- monoclinic Cd5P2I4 (space group Cm, monoclinic), (11-2) face: r²SCAN+rVV10 surface energy γ 0.32 J m-2
- monoclinic Na2HfO3 (sodium hafnate) (space group C2/m, monoclinic), (131) face: DFT-r2SCAN surface energy γ 0.87 J m-2
- ZnAlNOF6 (space group C2/m), (20-1) surface: DFT-r2SCAN surface energy γ 0.42 J m-2
- rhombohedral Rb2Na2Sn2Sb2BrCl (space group R3m, rhombohedral), (10-17) face: DFT-r2SCAN (remark: may be polar) surface energy γ 0.35 J m-2
- rhombohedral CaLa3ZnAl5Th4Si6O10 (space group R3m, rhombohedral), (0001) face: DFT-r2SCAN surface energy γ 0.98 J m-2
- monoclinic intermetallic Zr2CuGa3 (space group Cm, monoclinic), (40-1) face: DFT-r2SCAN surface energy γ 1.74 J m-2
- trigonal nickel chromium titanium oxide Ni2Cr2Ti2O9 (space group P-3c1, trigonal), (0001) face: r²SCAN+U surface energy γ 1.47 J m-2
- tetragonal rubidium potassium bismuth oxide Rb2KBi3O9 (space group P4/mmm, tetragonal), (100) face: DFT-r2SCAN surface energy γ 0.69 J m-2
- Ag3CuSi2Te6 (space group P1), (100) surface: r²SCAN+rVV10 surface energy γ 0.38 J m-2
- HfTe3 (space group P21/m), (001) surface: r²SCAN+rVV10 surface energy γ 0.20 J m-2
- Ca4Ta6O19 (space group I23), (110) surface: DFT-r2SCAN surface energy γ 1.04 J m-2
- monoclinic praseodymium neodymium tungsten nitride PrNdW2N6 (space group Pc, monoclinic), (11-2) face: DFT-r2SCAN (remark: may be polar) surface energy γ 1.64 J m-2
- stannite Cu2HgSiTe4 (space group I-42m), (103) surface: DFT-r2SCAN surface energy γ 0.38 J m-2
- orthorhombic RuIr2ZnGa2Ge2 (space group Pnna, orthorhombic), (013) face: DFT-r2SCAN (remark: perhaps lowered by a distortion) surface energy γ 1.55 J m-2
- rhombohedral thallium gold sulfide Tl3Au5S4 (space group R-3m, rhombohedral), (10-11) face: DFT-r2SCAN (remark: may be polar) surface energy γ 0.31 J m-2
- monoclinic zinc hafnium titanium nitride Zn2HfTiN4 (space group Cc, monoclinic), (101) face: DFT-PBEsol (remark: may be polar) surface energy γ 1.21 J m-2